Crystal; Symmetry; Method; Result
Mg6S5Se; No. 12; r2SCAN meta-GGA; "dE_g/dP 26.4 meV/GPa; calculated ∂Eg/∂(ln V) -2.04 eV; calculated logarithmic volume derivative of the minimum direct bandgap -2.50 eV; bulk modulus (K) 77.0 GPa"
Cs2TcF6 (cesium technetium fluoride); No. 164; r2SCAN meta-GGA; "dE_g/dP -14.4 meV/GPa; calculated ∂Eg/∂(ln V) 0.36 eV; calculated logarithmic volume derivative of the minimum direct bandgap 0.33 eV; logarithmic volume derivative of the magnetic moment 0.01; bulk modulus (K) 24.9 GPa"
BFe2O4 warwickite; No. 14; r2SCAN+U; "dE_g/dP -10.6 meV/GPa; calculated ∂Eg/∂(ln V) 1.63 eV; calculated logarithmic volume derivative of the minimum direct bandgap 1.62 eV; logarithmic volume derivative of the magnetic moment 0.09; bulk modulus (K) 154 GPa"
LaTi11O20 (lanthanum titanium oxide); No. 2; r2SCAN+U; "dE_g/dP -14.1 meV/GPa; calculated ∂Eg/∂(ln V) 2.13 eV; logarithmic volume derivative of the magnetic moment 0.49; bulk modulus (K) 151 GPa"